- supported Ti_5 cluster on bare RuAl(110), unreacted with the surface: r²SCAN+rVV10 (remark: this method missed its lab check; the slab's magnetism may be an artefact) heaped or upright minus flat-lying energy difference 3.04 eV